thermal ALD of Ru on Ru(0001) from Ru(EtCp)2, then N2O, doses: 10 Pa for 2 s then 100 Pa for 10 s, with 5 s purges by a mean-field microkinetic model on rev-vdW-DF2 (worse than guessing on published processes) (remark: this model missed its lab check; the model has no sink for the precursor's carbon, so any that stays limits growth; no growth of Ru, with solid C favoured; that may be false, as this functional puts deposition too far uphill) -> net growth per cycle of ruthenium at a deposition temperature of 100 °C 0.00 atoms/nm², net growth per cycle of ruthenium at a deposition temperature of 200 °C 0.00 atoms/nm²